Simulation summary

zinc-blende SiC, substitutional N on the C site next to a missing Si atom, 3C polytype, charge -1, spin 1, about C3v symmetry, nucleus: C with 4 Si at 1.88 to 1.91 Å, 2.97 Å from the atom with the most spin, mean of 6 alike by HSE06 -> ¹³C hyperfine A-tensor eigenvalue closest to zero 5.06 MHz, principal ¹³C hyperfine coupling constant of intermediate magnitude 5.10 MHz, largest-magnitude principal value of the ¹³C hyperfine tensor 10.1 MHz, core contribution to A_iso(¹³C) -1.63 MHz